First-principles data

| formula | symmetry | case | theory | remark | result |
|---|---|---|---|---|---|
| orthorhombic C1 P2 Sc4 | Pbam, #55 | - | PBEsol | - | bulk modulus B 109 GPa |
| (010)-oriented monoclinic Cd3 Mg1 S3 Se1 surface | Cm, #8 | film 8.3 angstroms in thickness | HSE06 | - | surface energy per unit area 0.41 J/m2 |
| MgSc3Ir2 | - | (110) film, about 9 Å thick (on the ordered crystal's own axes) | vdW-DF3-opt2 | - | work function φ 3.89 eV |
| orthorhombic Co3 Ge4 La2 Ru1 | C222, #21 | rhodium incorporated on the cobalt sublattice (site 2 of 3), sublattice concentration 1/9 | r2SCAN | doubtful | total magnetic moment per cell 3.818 μ_B |
| (110)-oriented tetragonal Cr1 Mn3 V4 surface | P4/mmm, #123 | film 10.1 angstroms in thickness | GAM | - | calculated band gap Eg 0.00 eV |
| (110)-oriented antifluorite lithium sulfide surface | Fm-3m, #225 | film 22.1 angstroms in thickness | r2SCAN | - | IP 5.69 eV |
| ZnSn2Bi | R3m | (11-20) surface, 6.5 Å film | HSE06 | doubtful: it includes the strain energy of another functional's geometry | surface energy per unit area 0.31 J/m2 |
| (100)-oriented orthorhombic Co2 Mg3 Y2 surface | Cmmm, #65 | film 9.3 angstroms in thickness | r2SCAN | - | average DOS within approximately ±0.2 eV of the Fermi level 0.771 states/eV per atom |
| (10-10)-oriented hexagonal Fe1 Ga1 Ir1 surface | P-62m, #189 | film 16.4 angstroms in thickness | PBEsol | - | net magnetization 1.00 μB per atom |
| tetragonal As1 In1 S4 | I-4, #82 | cadmium incorporated on the indium sublattice, sublattice concentration 1/5 | DD-RSH-CAM | doubtful: the cells may be in different spin or electronic states, so their differences needn't come from the stated change | calculated max. energy gap near EF 3.075 eV; calculated highest occupied to lowest unoccupied eigenvalue gap 0.000 eV; total magnetic moment per cell 0.250 μ_B; largest single-site spin moment (m_max) 0.033 μ_B |
| orthorhombic Be1 Te2 Zn1 | Pna21, #33 | - | MACE-MPA-0+D3(BJ) (machine-learned potential) | - | Voigt–Reuss–Hill shear modulus 26.06 GPa; Young's modulus (Voigt–Reuss–Hill average) 67.75 GPa; Voigt-Reuss-Hill Poisson ratio ν_VRH 0.300; longitudinal acoustic velocity (polycrystalline average) 4.104 km/s; aggregate shear-wave velocity VS 2.194 km/s; Debye temperature ΘD from the average sound velocity 248.6 K |
| tetragonal Ca1 La2 Zn3 | P4/mmm, #123 | neutral vacancy on the calcium sublattice, 24-atom supercell | PBEsol | - | average DOS within approximately ±0.4 eV of the Fermi level 0.841 states/eV per atom |
| rhombohedral rubidium hexafluororuthenate(V) | R-3m, #166 | (11-20) surface plane, film 11.7 angstroms in thickness | HSE06 | - | EA 6.17 eV |
| (010)-oriented orthorhombic C5 Ta3 W2 surface | Immm, #71 | film 8.8 angstroms in thickness | rMS-RPBEl | doubtful: it includes the strain energy of another functional's geometry | surface energy per unit area 1.18 J/m2 |
| orthorhombic Cu1 Fe1 Ge3 Mn1 | Imma, #74 | - | PET-OMat-S (machine-learned potential) | - | formation enthalpy -0.04 eV atom⁻¹ |
| (100)-oriented tetragonal barium peroxide surface | I4/mmm, #139 | film 15.1 angstroms in thickness | r2SCAN | - | IP 3.68 eV |
| orthorhombic In1 S3 Sc1 | Cmc21, #36 | free-standing 2D crystal, 1L | HSE06+BSE | - | ground-state direct-exciton binding energy 0.653 eV; spectral position of the lowest-energy bright exciton 2.717 eV |
| monoclinic As3 In7 Sb4 | C2/m, #12 | - | optB86b-vdW | - | average DOS within approximately ±0.4 eV of the Fermi level 0.534 states/eV per atom |
| hexagonal Bi3 Ca5 | P63/mcm, #193 | - | HSEsol | - | average DOS within approximately ±0.4 eV of the Fermi level 0.230 states/eV per atom |
| (10-10)-oriented hexagonal Ba1 O3 Pd1 surface | P63mc, #186 | film 9.8 angstroms in thickness | PBEsol | - | EA 2.39 eV |
| cubic Cu1 Rh2 Zr1 | Fm-3m, #225 | neutral vacancy on the copper sublattice, 32-atom supercell | r2SCAN | - | average outward displacement of the defect's nearest neighbors 0.007 Å; maximum displacement of a host atom from its unrelaxed position 0.013 Å |
| monoclinic Al1 Pt4 Zn3 | C2/m, #12 | - | SOGGA | doubtful | average DOS within approximately ±0.4 eV of the Fermi level 0.191 states/eV per atom |
| Cs2RbMnO4 | Imm2 | (100) surface, 9.4 Å film | r2SCAN+rVV10 | - | EA 1.66 eV |
| trigonal B3 Ga1 N3 P1 | P3m1, #156 | sulfur incorporated on the nitrogen sublattice (next to 1 B), dopant: S, 8.33% | HSE06 | - | calculated max. energy gap near EF 1.016 eV; calculated highest occupied to lowest unoccupied eigenvalue gap 0.000 eV |